DFT results

According to r2SCAN, AsBrMgSr (P4/nmm) has a crystal density of 4.081 g/cm³, a nearest-neighbor distance averaged over all atoms of 2.885 angstrom, an a-axis lattice constant of 4.683 angstrom, a c-axis length of 9.896 angstrom and an average Sr-site bond length (4 nearest neighbors) of 3.047 angstrom.